First-principles data

Task: estimate the HSE result for NaPtRhO4 [Imma].
Answer: calculated minimum direct band gap 2.88 eV

Task: estimate the r2SCAN with the coupling to phonons result for Y3ZrO [Pm-3m, cubic].
Answer: r2SCAN electronic specific heat coefficient γ, including any spin-orbit correction 17.12 mJ/(mol K²)

Q: What does r²SCAN give for Cu6AgAu6 [I4/mmm, tetragonal]?
A: The rms Fermi velocity is 11.01 10⁵ m/s.

Task: estimate the rev-vdW-DF2 result for LiMg2SbP [Cmcm, orthorhombic].
Answer: D_calc 3.05 g/cm3, energy above the convex hull of competing phases 89 meV atom⁻¹ and Fermi-level density of states 0.09 per eV per atom

Task: estimate the r²SCAN result for Mg2Hf(CN2)N2 [P-3m1, trigonal].
Answer: ion-clamped dielectric constant 5.21, lowest optical phonon frequency at Γ 102 cm-1 and frequency of the highest optical mode at the Γ point (LO–TO splitting included) 2293 cm-1

Task: estimate the r²SCAN result for ZnGaON [Pmc21].
Answer: mean atomic volume 11.7 A^3/atom

Q: What does Boltzmann equation in r2SCAN, with Se's mass set to 27 give for Al2SeO6 [P42/mnm] (temperature: 300, grain: 20, mass of: Se, mass: 27.0)?
A: The average lattice thermal conductivity at 300 K for a grain size of 20 nm (BTE, r2SCAN, atomic mass of one element modified) is 14.89 W/(m·K).

Task: estimate the r²SCAN result for TaMo4N3 [P-6m2].
Answer: compression modulus 328 GPa